First-principles data

| crystal | space group | system | theory | remark | result |
|---|---|---|---|---|---|
| layer of (100)-oriented o-HfO₂ with an amorphous Al₂O₃ underlayer | - | Al atom (bonded to 6 O at 1.91 to 2.01 Å; 1.0 Å into the amorphous Al2O3 from the interface) in a stack | PBEsol ΔSCF on HSE06 geometries | atoms' shifts narrowly missed their lab check; one small model of the interface; the frozen core made Al's shifts 12% off in test molecules | Al 2p XPS peak shift towards higher binding energy from the average position inside the amorphous Al₂O₃ 0.24 eV; initial-state Al 2p core-level shift with respect to the average line position inside the a-Al₂O₃ 0.52 eV; final-state screening component of the Al 2p XPS shift from the mean line in the bulk-like region of the amorphous Al₂O₃ -0.28 eV |
| aluminium nitride | - | Sb_{N} center, charge 0, atom: Al with 4 N at 1.92 to 1.94 Å, 3.1 Å from the defect | PBEsol ΔSCF on r2SCAN geometries | such values missed their lab check, which had only other elements | EB(Al 2p) − EB(Al 2p, perfect crystal) 0.34 eV |
| carbon | Fd-3m | Al_{C}-O_{C}, charge +1, atom: Al with 1 O at 1.75 Å and 3 C at 1.76 Å, part of the defect | r2SCAN ΔSCF | such values missed their lab check, which had only other elements | Al 2p XPS chemical shift vs. Al on the C site (q = -1) 3.16 eV; initial-state component of the Al 2p XPS chemical shift, referenced to aluminum substituting for carbon in the -1 charge state 2.99 eV; final-state component of the Al 2p CLS (vs. Al_C with q = -1) 0.17 eV |
| a-ZrO₂ on a-Al₂O₃ | - | Al atom (bonded to 4 O at 1.81 to 1.97 Å; 1.6 Å from the defect's centre; 2.0 Å into the amorphous Al2O3 from the interface) at an O vacancy (charge 0; 0.3 Å into the amorphous Al2O3 from the interface) in a stack | PBEsol ΔSCF on HSE06 geometries | atoms' shifts narrowly missed their lab check; one small model of the interface; the frozen core made Al's shifts 12% off in test molecules | Al 2p core-electron binding energy shift (ΔCEBE), zeroed at the interior average of the amorphous Al₂O₃ film without the defect -0.53 eV; Al 2p initial-state shift with respect to the average binding energy in the interior of the amorphous Al₂O₃ without the defect 0.34 eV; final-state contribution to the Al 2p core-level shift relative to the mean line inside defect-free amorphous Al₂O₃ -0.87 eV |
| W(110)/a-Al₂O₃/W(110) MIM structure with 6.2 added oxygen atoms per nm² | - | Al atom (bonded to 5 O at 1.80 to 1.93 Å; 3.0 Å into the amorphous Al2O3 from the electrode's outer plane) in a stack | LAK ΔSCF on r2SCAN geometries | atoms' shifts narrowly missed their lab check; one small model of the interface; the stack has a lower, rebuilt form; the shift's zero is unsure by a few tenths of an eV; the frozen core made Al's shifts 12% off in test molecules | Al 2p CLS vs. mean BE in a-Al₂O₃ at 3–5.5 Å from the metal -0.53 eV |
| corundum (aluminium oxide) | - | F_{O}-Hᵢ, charge 0, atom: Al with 1 H at 1.73 Å, 5 O at 1.85 to 2.11 Å and 1 F at 2.16 Å, 1.7 Å from the defect | HSE06 ΔSCF on r2SCAN geometries | such values missed their lab check, which had only other elements | EB(Al 2p) − EB(Al 2p, perfect crystal) 0.09 eV |
| rhombohedral perovskite lanthanum aluminum oxide | - | Vac_{La} center, charge -3, atom: Al with 6 O at 1.86 to 1.94 Å, 3.2 Å from the defect | PBEsol ΔSCF on r2SCAN geometries | such values missed their lab check, which had only other elements | EB(Al 2p) − EB(Al 2p, perfect crystal) -0.29 eV |
| coherent epitaxial film of Al₀.₂₅Ga₀.₇₅N on the (0001) surface of GaN | - | Al atom (bonded to 4 N at 1.86 to 1.91 Å; 3.8 Å from the defect's centre; 1.6 Å into the Al0.25Ga0.75N from the interface at the Ga face (0001) of GaN) at interstitial H (charge -1; 2.3 Å into the Al0.25Ga0.75N from the interface at the Ga face (0001) of GaN) in a stack | r2SCAN ΔSCF on HSE06 geometries | atoms' shifts narrowly missed their lab check; one small model of the interface; the alloy is an ordered stand-in; the frozen core made Al's shifts 12% off in test molecules | Al 2p core-level shift (CLS) referenced to the same atom in the defect-free cell -0.51 eV |
| monoclinic hafnium dioxide | P2₁/c | Al_{Hf}-Vac_{O}, charge +1, on the O site with 3 Hf at 2.04 to 2.14 Å, atom: Al with 5 O at 1.83 to 2.06 Å, part of the defect | HSE06 ΔSCF on r2SCAN geometries | such values missed their lab check, which had only other elements | Al 2p XPS chemical shift vs. Al on the Hf site (q = -1) 0.46 eV |
| Al₀.₂₅Ga₀.₇₅N(0001)–Al₂O₃ interface structure | - | Al atom (bonded to 5 O at 1.77 to 1.99 Å; 2.1 Å from the defect's centre; 1.9 Å into the amorphous Al2O3 from the interface at the Ga face (0001) of Al0.25Ga0.75N) at an O vacancy (charge +2; 0.8 Å into the amorphous Al2O3 from the interface at the Ga face (0001) of Al0.25Ga0.75N) in a stack | PBEsol ΔSCF on HSE06 geometries | atoms' shifts narrowly missed their lab check; one small model of the interface; the glass has partly ordered; the frozen core made Al's shifts 12% off in test molecules; includes this model's interface dipole | EB(Al 2p) − ⟨EB⟩(Al 2p inside defect-free Al₀.₂₅Ga₀.₇₅N) 1.80 eV; Al 2p ΔBE (initial-state part, ref. mean BE inside Al₀.₂₅Ga₀.₇₅N without the defect) 1.21 eV; Al 2p CLS, final-state term (zero at the mean line inside defect-free Al₀.₂₅Ga₀.₇₅N) 0.59 eV |
| amorphous Al2O3 on amorphous SiO2 | - | Al atom (bonded to 1 H at 1.62 Å and 3 O at 1.73 to 1.82 Å; bonded to the added H; 4.6 Å into the amorphous Al2O3 from the interface) at interstitial H (charge -1; 5.4 Å into the amorphous Al2O3 from the interface) in a stack | HSE06 ΔSCF | atoms' shifts narrowly missed their lab check; one small model of the interface; includes a wider rearrangement of the stack; atoms move off their sites; the frozen core made Al's shifts 12% off in test molecules | Al 2p core-level shift (CLS) referenced to the same atom in the defect-free cell -1.27 eV |
| α-quartz silicon dioxide | - | Al_{Si}-Ge_{Si}, charge -1, atom: Al with 4 O at 1.73 to 1.74 Å, part of the defect | r2SCAN ΔSCF | such values missed their lab check, which had only other elements | Al 2p XPS chemical shift vs. Al on the Si site (q = -1) 0.01 eV; initial-state component of the Al 2p XPS chemical shift, referenced to aluminum substituting for silicon in the -1 charge state 0.06 eV; final-state component of the Al 2p CLS (vs. Al_Si with q = -1) -0.05 eV |